Task: estimate the r²SCAN, from the optical spectrum result for Γ-Fe4Zn9.
Answer: ħω_p (Drude) 4.31 eV

Q: What does r²SCAN+rVV10, from the optical spectrum give for protactinium diphosphide (P4/nmm, #129)?
A: The ħω_p (Drude) is 4.21 eV.

Q: What does PBEsol, from the optical spectrum give for Sr4Rh3C5 (C2/m, #12) (wavelength: 555, thickness: 200)?
A: The ħω_p (Drude) is 2.05 eV.

Task: estimate the r²SCAN, from the optical spectrum result for Ho4Mn3RuSi4 (Pm, #6) (wavelength: 555, thickness: 200).
Answer: ħω_p (Drude) 1.55 eV

Q: What does r²SCAN, from the optical spectrum give for LaCu6Ag6 (Immm, #71)?
A: The ħω_p (Drude) is 4.50 eV.

Task: estimate the r²SCAN, from the optical spectrum result for LiMgPtGe (F-43m).
Answer: ħω_p (Drude) 6.45 eV

Q: What does r²SCAN, from the optical spectrum give for Ho2MnOs3 (R-3m)?
A: The ħω_p (Drude) is 3.96 eV.

Q: What does r²SCAN, from the optical spectrum give for Sc2Pt4GaGe (Amm2, #38)?
A: The ħω_p (Drude) is 3.50 eV.

Task: estimate the r²SCAN, from the optical spectrum result for TaNi2 (I4/mmm).
Answer: ħω_p (Drude) 4.25 eV

Q: What does r²SCAN, from the optical spectrum give for Hf6CN2 (P-31m, #162)?
A: The ħω_p (Drude) is 3.68 eV.

Q: What does r²SCAN, from the optical spectrum give for HoCoSi2 (Cmcm, #63)?
A: The ħω_p (Drude) is 4.78 eV.

Task: estimate the r²SCAN, from the optical spectrum result for Al11Se16 (P-4m2).
Answer: ħω_p (Drude) 2.23 eV

Q: What does r²SCAN, from the optical spectrum give for BaMg2Sn2 (P4/nmm, #129)?
A: The ħω_p (Drude) is 3.04 eV.

Q: What does r²SCAN, from the optical spectrum give for Y6TaO12 (R-3, #148)?
A: The ħω_p (Drude) is 0.72 eV.

Q: What does r²SCAN, from the optical spectrum give for Ti5Tl (R32, #155)?
A: The ħω_p (Drude) is 2.05 eV.

Q: What does r²SCAN, from the optical spectrum give for Li3Ta12O31 (Pm, #6)?
A: The ħω_p (Drude) is 1.21 eV.

Q: What does r²SCAN, from the optical spectrum give for ErNiAl4 (Cmcm, #63)?
A: The ħω_p (Drude) is 4.41 eV.

Q: What does r²SCAN+rVV10, from the optical spectrum give for Sc2InS (R-3m, #166)?
A: The ħω_p (Drude) is 3.79 eV.

Task: estimate the r²SCAN, from the optical spectrum result for La5Ni2Cu5 (C2/m, #12).
Answer: ħω_p (Drude) 2.97 eV

Task: estimate the r²SCAN, from the optical spectrum result for TiV2C (Cmmm, #65).
Answer: ħω_p (Drude) 3.92 eV

Task: estimate the r²SCAN+rVV10, from the optical spectrum result for Nb8Mo (Fmmm, #69).
Answer: ħω_p (Drude) 6.81 eV

Task: estimate the r²SCAN+rVV10, from the optical spectrum result for Ag3BiTe4 (C2/m).
Answer: ħω_p (Drude) 3.52 eV

Task: estimate the r²SCAN, from the optical spectrum result for PrNiSb (P6_3/mmc, #194).
Answer: ħω_p (Drude) 2.74 eV

Q: What does r²SCAN, from the optical spectrum give for BiCo2O6 (P-31m, #162)?
A: The ħω_p (Drude) is 2.13 eV.